We ran r²SCAN+rVV10 shifted to the HSE06 gap on C8H16N6NiO4 [#14] and found that its refractive index at long wavelengths is 1.65, its electronic permittivity is 2.72, its refractive index at 589 nm is 1.67, its birefringence at long wavelengths is 0.121, its birefringence at 589 nm is 0.126 and its Abbe number is 48.
We ran r2SCAN on Ti5AuIn4 [#123] and found that its nearest neighbours (Ti–Au) is 2.84 Å, its nearest neighbours (In–In) is 2.97 Å and its nearest neighbours (Ti–Ti) is 2.97 Å.
We ran r²SCAN+U on Bi2NiSbO8 [#65] and found that its nearest neighbours (Sb–O) is 2.00 Å, its nearest neighbours (Ni–O) is 2.01 Å and its nearest neighbours (Bi–O) is 2.13 Å.
When Sc5Pd2Ga5 [Immm] is calculated with r2SCAN, the plasma frequency is 2.64 eV, the rms Fermi velocity is 2.71 ×10⁵ m/s, the resistivity times mean free path is 20.3 ×10⁻¹⁶ Ω m², the lowest plasma frequency is 2.40 eV, the highest plasma frequency is 2.81 eV and the resistivity times mean free path along best axis is 18.2 ×10⁻¹⁶ Ω m².
When LiCaSb [#62] is calculated with r2SCAN, the mean Bader charge (Li) is 0.86 e, the mean Bader charge (Ca) is 1.40 e and the mean Bader charge (Sb) is -2.26 e.
When MgSc2Hf3N6 [#12] is calculated with r2SCAN, the nearest neighbours (Hf–N) is 2.21 Å, the nearest neighbours (Sc–N) is 2.26 Å and the nearest neighbours (Mg–N) is 2.27 Å.
When Tl2SrNb6Cl18 [R-3] is calculated with r2SCAN, the volume is 24.7 Å³/atom.
When Zr6AlSn [#123] is calculated with r2SCAN, the interband ε2 (0.5 eV) is 92, the interband ε2 (0.75 eV) is 63, the interband ε2 (1 eV) is 48, the interband ε2 (1.25 eV) is 35, the interband ε2 (1.5 eV) is 30 and the interband ε2 (2 eV) is 20.
We ran r2SCAN on Mo2Rh3Zn [#123] and found that its width of hyperbolic range is 0.00 eV and its mean interband ε2 from 800 to 2500 nm is 42.
We ran r²SCAN+U on Mn2AsO6 [#150] and found that its resistivity times mean free path along worst axis is 213 ×10⁻¹⁶ Ω m² and its spin polarisation of current is 100 %.
We ran r2SCAN on V6MoRh [Cmmm] and found that its formation energy is -0.23 eV/atom.
When NbBrCl3 [#12] is calculated with r²SCAN+rVV10, the nearest neighbours (Nb–Cl) is 2.31 Å and the nearest neighbours (Nb–Br) is 2.56 Å.
When CaMg2Zn6 [#71] is calculated with r2SCAN, the interband ε2 (0.5 eV) is 57, the interband ε2 (0.75 eV) is 66, the interband ε2 (1 eV) is 51, the interband ε2 (1.25 eV) is 44, the interband ε2 (1.5 eV) is 39 and the interband ε2 (2 eV) is 22.
When La6Sb2As3Te [#12] is calculated with r²SCAN+rVV10, the states at the Fermi level per eV per atom of its element (La 5d) is 0.34, the states at the Fermi level per eV per atom of its element (La 4f) is 0.041, the states at the Fermi level per eV per atom of its element (Sb 5s) is 0.001, the states at the Fermi level per eV per atom of its element (Sb 5p) is 0.071, the states at the Fermi level per eV per atom of its element (As 4s) is 0.001 and the states at the Fermi level per eV per atom of its element (As 4p) is 0.049.
We ran r²SCAN+U on Sr3LaMn4O10 [#6] and found that its bulk modulus is 116 GPa.
We ran r²SCAN+rVV10 on Cs2TcICl5 [#107] and found that its distance to the next valence band of its spin is 0.00 eV.
When Cs2(H3PO4)(SeO4) [P21/c] is calculated with r2SCAN, the electrons per atom (filled shells, Se 4p) is 1.4, the band centre from the valence band top (filled shells, Se 4p) is -4.62 eV, the electrons per atom (filled shells, O 2p) is 5.0 and the band centre from the valence band top (filled shells, O 2p) is -2.21 eV.
We ran r2SCAN on Cr2V4S9 [#15] and found that its net magnetic moment is 0.93 μB/atom.
We ran r²SCAN+U on KAg2PuCl6 [R-3] and found that its nearest neighbours (Ag–Cl) is 2.69 Å, its nearest neighbours (Pu–Cl) is 2.74 Å and its nearest neighbours (K–Cl) is 3.10 Å.
We ran r2SCAN on Sc3InS [#221] and found that its permittivity at 633 nm (ε1) is -0.53 and its permittivity at 633 nm (ε2) is 26.
When OsClF3 [P-1] is calculated with HSE06, the calculated least direct gap is 2.33 eV.
We ran r2SCAN on Tb-AV-22 (K3TbSi3O8(OH)2) and found that its electrons per atom (filled shells, Si 3p) is 0.9, its band centre from the valence band top (filled shells, Si 3p) is -3.72 eV, its electrons per atom (filled shells, O 2p) is 5.1 and its band centre from the valence band top (filled shells, O 2p) is -2.06 eV.
We ran r²SCAN + spin-orbit coupling on KAg2PS4 [I-42m] and found that its valence spin splitting is 0.00 meV and its conduction spin splitting is 0.00 meV.
We ran r2SCAN on YScAg [#107] and found that its interband ε2 (3 eV) is 6.4 and its interband ε2 (5 eV) is 3.9.